low quartz (SiO2), gallium-copper pair (Ga_Si–Cu_i), charge -1, spin 1/2, about C1 symmetry by PBEsol on HSE06 geometries (remark: this charge is never the stable one) → net unpaired spin on all copper atoms combined 0.36 electrons, net unpaired spin on all gallium atoms combined 0.00 electrons, net unpaired spin on all oxygen atoms combined 0.45 electrons, net unpaired spin on all silicon atoms combined 0.19 electrons